crystal & symmetry & theory & remark & energy of mixing from RbMgBi and KMgBi in the P4/nmm structure [meV/atom] \\
\hline
KRbMg2Bi2 & P4mm & DFT-LDA & doubtful: it includes the strain energy of another functional's geometry & 2.320 \\